formula	symmetry	functional	result
tetragonal scandium cobalt carbide ScCoC2	#129	r²SCAN	mean linear thermal expansion coefficient at room temperature within the full quasi-harmonic approximation (r2SCAN) 7.5 10⁻⁶/K; fraction of the positive contribution to thermal expansion canceled by modes with negative Grüneisen parameters at room temperature (r2SCAN) 0.00 %
trigonal copper beryllium aluminum oxide CuBe2AlO4	#164	r²SCAN	mean linear thermal expansion coefficient at room temperature within the full quasi-harmonic approximation (r2SCAN) 6.0 10⁻⁶/K; fraction of the positive contribution to thermal expansion canceled by modes with negative Grüneisen parameters at room temperature (r2SCAN) 0.00 %; ratio of lattice thermal conductivity to coefficient of linear thermal expansion at room temperature (r2SCAN) 15.01 MW/m
trigonal CaAs2O6	#162	r²SCAN	mean linear thermal expansion coefficient at room temperature within the full quasi-harmonic approximation (r2SCAN) 6.2 10⁻⁶/K; fraction of the positive contribution to thermal expansion canceled by modes with negative Grüneisen parameters at room temperature (r2SCAN) 2 %; ratio of lattice thermal conductivity to coefficient of linear thermal expansion at room temperature (r2SCAN) 2.83 MW/m
monoclinic intermetallic Hf3ZrNb2Al2	#6	r²SCAN	mean linear thermal expansion coefficient at room temperature within the full quasi-harmonic approximation (r2SCAN) 8.1 10⁻⁶/K; fraction of the positive contribution to thermal expansion canceled by modes with negative Grüneisen parameters at room temperature (r2SCAN) 0.00 %; mean linear CTE (300–1000 K) mismatch with 8 × 10⁻⁶/K (r2SCAN) 0.4 10⁻⁶/K